Simulation summary

We ran r²SCAN on hexagonal Al4SiC4 and found that its shear modulus G is 136 GPa and its Young's modulus E is 325 GPa.

When Ta2O4TeI in Cm, no. 8 is calculated with HSE, the theoretical direct gap E_g^dir is 1.36 eV.

We ran r²SCANh on Lu2Hf5O13 in P1, no. 1 and found that its mean atomic volume is 11.7 Å^3/atom.

When LaTaO4 in P2/c, no. 13 is calculated with HSE, the theoretical direct gap E_g^dir is 5.83 eV.

When PmLuO3 in Cm, no. 8 is calculated with r²SCAN, the mean atomic volume is 14.2 Å^3/atom.

We ran anisotropic Eliashberg theory in PBEsol on K8Pb in R-3, no. 148 and found that its critical temperature within the anisotropic Migdal–Eliashberg formalism is 0.0 K.

We ran r²SCAN+rVV10 on RbVS2 in C2/c, no. 15 and found that its shear modulus G is 10 GPa and its Young's modulus E is 26 GPa.

When CsSr2TcO6 in R3, no. 146 is calculated with r²SCAN, the theoretical direct gap E_g^dir is 1.69 eV.